Simulation summary

Formula	Space group	Method	Net moment [μB/atom]
Li2EuGeS4	#121	PBEsol	0.87
CrSb3Se6S2	#12	revTPSS	0.17